Computed values

Q: What does r2SCAN+rVV10 give for Nb/Mo(211) (single adatom) (remark: the slab's magnetism may be an artefact)?
A: The distance to the nearest Mo atom (at the easiest hop's saddle) is 2.41 Å, the height above the clean surface's outermost atom (at the easiest hop's saddle) is 1.12 Å, the Bader charge (at the easiest hop's saddle) is 0.32 e and the magnitude of its Hirshfeld spin moment (at the easiest hop's saddle) is 0.07 μB.